Simulation summary

When tetragonal Al3SbAs2 (space group I-4m2) is calculated with RS-DDH, the calculated E_g is 1.7 eV.

We ran r²SCAN on trigonal Al6N4PAs (space group P3m1) and found that its calculated E_g is 0.0 eV.

When tetragonal VNb2W3 (space group P4/mmm) is calculated with SCAN+rVV10, the calculated E_g is 0.0 eV.

We ran WC on tetragonal SrFeCoSi2 (space group I-4m2) (+2.25% biaxial strain in the (001) plane, other dimensions held) and found that its calculated E_g is 0.0 eV.